DFT results

Mg at the Σ13 (510)[001] symmetric tilt grain boundary in bcc Mo, one solute atom per 0.76 nm² / RPBE (remark: the same calculation in r2SCAN missed its lab check) / segregation energy at the most stable site, relative to a substitutional site in bulk Mo (negative = favorable segregation) -0.79 eV